Formula  Symmetry  Case  Method  Result
lautite (CuAsS)  Pnma  (100) surface, 16.9 Å film  BLYP  ionization potential 4.09 eV
(010) orthorhombic ordered Hf0.5Ti0.5Si2 surface  No. 38  thickness t = 7.2 Å  PET-OMAD-S (machine-learned potential)  surface energy 2.02 J/m²
tetragonal LaPdGa3  No. 119  -  MACE-MPA-0 (machine-learned potential)  volume 20.1 Å³ per atom
TiVZn6  P4/mmm  -  PBE+D3(BJ)  density of states within about 0.4 eV of the Fermi level 0.595 states/eV per atom